Formula, System, Method, Remark, Result
O-site F dopant in a-InGaZnO₄ (270 K/ps quench), "at an O site with original Zn–O bonds of 1.87 and 1.98 Å and In–O bonds of 2.08 and 2.22 Å, E_F at the CBM, referenced to ½F₂ and ½O₂", r²SCAN, a learned potential made the glass; not checked against measurements; one site in one model, charged-state formation energy (q = +1) -0.77 eV
"O_i defect in amorphous In-Ga-Zn oxide, cation ratio In:Ga:Zn = 4:1:1", "at a site where it rests at charge 0 as a peroxide ion, with O bonded to Zn at 2.08 Å, In at 2.16 Å, and O bonded to In at 2.18 Å, In at 2.31 Å, Zn at 2.36 Å, Fermi level at the conduction band minimum, against ½O2", HISS, "a learned potential made the glass; not checked against measurements, and a related check on crystals missed; one site in one model", charged-state formation energy (q = 0) 0.51 eV; charged-state formation energy (q = -2) -1.23 eV
self-trapped holes (a peroxide at charge +2) in amorphous In-Zn oxide (In:Zn = 1:5), "on atoms within a few Å of an O site at the top of the valence band, originally bonded to Zn at 1.97 Å, Zn at 1.98 Å, Zn at 2.09 Å, In at 2.10 Å, Fermi level at the conduction band minimum, against the perfect film", HSE06 (relaxed in HSE06), "a learned potential made the glass; not checked against measurements, and a related check on crystals missed; one site in one model", charged-state formation energy (q = +2) 2.82 eV
CH₂CHCH₂-precovered Mo(110) (2.7 CH₂CHCH₂ per nm²) with adsorbed HCOO, slab cell with a surface area of 1.12 nm², r2SCAN+rVV10//rev-vdW-DF2, the same calculation in rev-vdW-DF2 missed its lab check on clean surfaces, "formation energy relative to H₂O(g), CH₄(g) and H₂(g) -0.09 eV; ΔE_ads relative to the clean surface (positive = weaker adsorption) 0.02 eV"
interstitial O in amorphous In-Ga-Zn oxide (In:Ga:Zn = 10:1:1), "at a site where it rests at charge 0 as a peroxide ion, with O bonded to In at 2.13 Å, In at 2.20 Å, and O bonded to In at 2.14 Å, In at 2.29 Å, In at 2.47 Å, Fermi level at the conduction band minimum, against ½O2", r²SCAN, "a learned potential made the glass; not checked against measurements, and a related check on crystals missed; a single hole may be bound too weakly; one site in one model", charged-state formation energy (q = -1) 0.05 eV
CH₃C(C)C(C)CH₃ adsorbed on the Ru(0001) surface, -, optB88-vdW//rev-vdW-DF2, the same calculation in rev-vdW-DF2 missed its lab check, energy of formation from CH₄(g) and H₂(g) 4.30 eV
SiH2CH2CHCH2 adsorbed on Co/Si-terminated CoSi(100), -, r2SCAN+rVV10//rev-vdW-DF2, the same calculation in rev-vdW-DF2 missed its lab check; the slab's lower magnetic state isn't used, "formation energy relative to CH₄(g), SiH₄(g) and H₂(g) 0.57 eV"
CH3CH2C(O)CHCHCHCH adsorbed on Ni(111), -, optB88-vdW//rev-vdW-DF2, the same calculation in rev-vdW-DF2 missed its lab check, "formation energy relative to CH₄(g), H₂O(g) and H₂(g) 5.90 eV"
interstitial Cl in amorphous In-Ga-Zn oxide (In:Ga:Zn = 1:4:1), "at a site where it rests at charge -1 as a chloride ion, with Cl bonded to Zn at 2.46 Å, In at 2.79 Å, In at 2.89 Å, Fermi level at the conduction band minimum, against ½Cl2", HISS, a learned potential made the glass; not checked against measurements; one site in one model; includes a lasting rearrangement of the glass, charged-state formation energy (q = -1) -1.21 eV
SiH₃ on Si-terminated Mo₅Si₃(110), -, r2SCAN+rVV10//rev-vdW-DF2, the same calculation in rev-vdW-DF2 missed its lab check, energy of formation from SiH₄(g) and H₂(g) -1.38 eV
N on O's site in amorphous In-Ga-Zn oxide (In:Ga:Zn = 3:1:2), "at an O site originally bonded to In at 2.07 Å, In at 2.13 Å, In at 2.15 Å, Fermi level at the conduction band minimum, against ½N2 and ½O2", DD-PBE0, "a learned potential made the glass; not checked against measurements, and a related check on crystals missed; one site in one model", charged-state formation energy (q = -1) 4.66 eV
AlCl-precovered Rh(111) (9.9 AlCl per nm²) with adsorbed Rh(CO), slab cell with a surface area of 1.01 nm², r2SCAN+rVV10//rev-vdW-DF2, "the same calculation in rev-vdW-DF2 missed its lab check on clean surfaces; the surface itself rearranges; the layer rearranges into a higher form than its reference, and a lower one may exist; the slab's lower magnetic state isn't used", "ΔE_f [Rh(s), CH₄(g), H₂O(g), H₂(g) reference] 2.55 eV; ΔE_ads relative to the clean surface (positive = weaker adsorption) 0.34 eV"